Simulation summary

monoclinic ZrO2 (P21/c), N_{O}–Ta_{Zr} center, charge +1, spin 1/2, on the O site with 3 Zr at a mean 2.09 Å, about C1 symmetry, nucleus: Zr with 6 O at 2.06 to 2.25 Å and 1 N at 2.18 Å, 2.18 Å from the atom with the most spin by PBEsol on HSE06 geometries (remark: hardly checked against measurements for such a metal; this charge is never the stable one; the isotropic part is numerically unsure by about 3 MHz; the isotropic part lacks core polarization) -> ⁹¹Zr isotropic hyperfine coupling constant 9.93 MHz